DFT results

Q: What does r²SCAN+rVV10 give for TlTe in I4/mcm?
A: The C11 is 51.1 GPa, the C12 is 26.1 GPa, the C13 is 17.9 GPa, the C33 is 73.2 GPa, the C44 is 10.7 GPa and the C66 is 22.3 GPa.

Task: estimate the r²SCAN+U result for MnSeO3 (manganese selenite) in No. 14.
Answer: energy above the convex hull 6 meV atom⁻¹ and ρ_calc 4.03 g/cc

Q: What does r²SCAN with spin–orbit coupling give for MgZn2WN4 in No. 121?
A: The valence-band spin splitting is 0.00 meV and the spin splitting ΔCB is 0.00 meV.

Task: estimate the r²SCAN result for AgSbTeO6 in No. 163.
Answer: pressure derivative of the band gap -70.0 meV/GPa, theoretical ∂Eg/∂(ln V) 4.34 eV, theoretical slope of the minimum direct gap vs. ln(V/V0) 4.34 eV and bulk modulus −V(∂P/∂V) 62.0 GPa

Task: estimate the r²SCAN+rVV10 result for K2PuSnTe4 in No. 10.
Answer: magnitude of the spin contribution to the plutonium magnetic moment in the presence of SOC 4.55 μB

Task: estimate the r²SCAN result for TiNi9As2 in No. 123.
Answer: reflectance (λ = 450 nm) 57 %, reflectance (λ = 550 nm) 58 %, reflectance (λ = 633 nm) 64 % and reflectance (λ = 650 nm) 65 %

Q: What does r²SCAN give for HfFeP in P-62m?
A: The volume is 14.0 Å3/atom.

Task: estimate the r²SCAN result for Ba3Au2Ge2 in No. 71.
Answer: real part of the dielectric function at 633 nm 4.2 and imaginary part of the relative permittivity at 633 nm 12